First-principles data

## monoclinic HfO2 (P21/c), N on O's site, on the O site with 3 Hf neighbours at a mean 2.08 Å, net spin 0 μB at charge +1 and 1 μB at charge 0
DFT-r2SCAN results
remark: one charge is never the lowest (negative U); a lower electronic state was found; from an extrapolated curve; such values missed their lab check
reorganization energy in charge state 0, from the optimized geometry of charge state +1: 4.10 eV

## diamond cubic Si (Fd-3m), interstitial Re, net spin 0 μB at charge +1 and 1 μB at charge 0
DFT-r2SCAN results
remark: such values missed their lab check
reorganization energy in charge state +1, from the optimized geometry of charge state 0: 0.02 eV
Huang–Rhys factor in charge state +1, starting from the geometry of charge state 0: 0.71
ħω_eff, charge state q = +1, along the +1/0 configuration coordinate: 29 meV
reorganization energy in charge state 0, from the optimized geometry of charge state +1: 0.02 eV
Huang–Rhys factor in charge state 0, starting from the geometry of charge state +1: 0.69
ħω_eff, charge state q = 0, along the +1/0 configuration coordinate: 29 meV

## beta-silicon nitride, B–H complex (B_Si–H_i), net spin 0 μB at charge 0 and 1 μB at charge -1, in a metastable form at charge -1
HISS results
remark: it has rearranged away from the named sites; one charge is never the lowest (negative U); such values missed their lab check
reorganization energy in charge state 0, from the optimized geometry of charge state -1: 1.62 eV
reorganization energy in charge state -1, from the optimized geometry of charge state 0: 1.19 eV

## 4H-silicon carbide, Si-site Cd (Cd_Si), on the hexagonal site of Si, net spin 2 μB at charge 0 and 1 μB at charge -1
HISS results
remark: such values missed their lab check
reorganization energy in charge state 0, from the optimized geometry of charge state -1: 0.33 eV
Huang–Rhys factor in charge state 0, starting from the geometry of charge state -1: 6.7
ħω_eff, charge state q = 0, along the 0/-1 configuration coordinate: 41 meV
reorganization energy in charge state -1, from the optimized geometry of charge state 0: 0.41 eV
Huang–Rhys factor in charge state -1, starting from the geometry of charge state 0: 6.8
ħω_eff, charge state q = -1, along the 0/-1 configuration coordinate: 53 meV

## α-quartz silica, Fe interstitial (Fe_i), net spin 3 μB at charge +1 and 4 μB at charge 0, in a metastable form at charge +1
DFT-r2SCAN results
remark: the spin is unsure; from an extrapolated curve; such values missed their lab check
reorganization energy in charge state 0, from the optimized geometry of charge state +1: 1.89 eV

## wurtzite gallium nitride, In–vacancy complex (In_Ga–Va_N), net spin 0 μB at charge +1 and 1 μB at charge 0
DFT-HSE06 results
remark: such values missed their lab check
reorganization energy in charge state +1, from the optimized geometry of charge state 0: 0.69 eV
Huang–Rhys factor in charge state +1, starting from the geometry of charge state 0: 23
ħω_eff, charge state q = +1, along the +1/0 configuration coordinate: 26 meV
ħω_eff, charge state q = 0, along the +1/0 configuration coordinate: 26 meV
PL FWHM (0 K, hole capture, initial charge 0): 0.39 eV